## KAlSe2 (I4/mcm)
r2SCAN results
crystal density: 3.55 g cm⁻³
decomposition energy ΔE$_{d}$ (compound minus competing phases): 31 meV atom⁻¹
E$_{coh}$ per atom: 3.70 eV per atom

## ZrTa3C4 (Cmmm), neutral C vacancy
r2SCAN results
net moment change per monovacancy (ΔM$_{vac}$): 0.00 μ_B

## Nb$_{7}$TaLi$_{8}$O$_{24}$ (R3)
r2SCAN results
formation enthalpy: -2.78 eV per atom

## GaCd$_{2}$AgS$_{4}$ (I$\bar{4}$2m), neutral vacant silver site (Va$_\text{Ag}$)
r2SCAN results
net moment change per monovacancy (ΔM$_{vac}$): 0.00 μ_B

## GaCo$_{4}$Y$_{4}$ (C2/m), compare: mixture
LDA against the same mixture relaxed again results
E(compound) − E(competing-phase mixture) in DFT-LDA: -45 meV atom⁻¹

## TaZrSb (I4/mmm)
PBEsol results
crystal density: 10.62 g cm⁻³
decomposition energy ΔE$_{d}$ (compound minus competing phases): 30 meV atom⁻¹
DOS at E$_{F}$: 0.48 per eV per atom

## BeGeP$_{2}$ (I$\bar{4}$2d)
DD-RSH-CAM with spin-orbit coupling results
calculated energy gap: 1.66 eV

## Sn$_{8}$Zn$_{3}$Cd$_{4}$CrSb$_{16}$ (I$\bar{4}$)
r2SCAN+rVV10 results
bulk modulus K: 47 GPa